Q: What does DFT (PBEsol) give for Hf<sub>3</sub>ZrC<sub>2</sub>S<sub>2</sub> (P-3m1, #164)?
A: The ΔH<sub>f</sub> is -1.47 eV per atom.

Q: What does rev-vdW-DF2 give for In<sub>2</sub>S<sub>2</sub>Te (R3m, #160)?
A: The ΔH<sub>f</sub> is -0.46 eV per atom.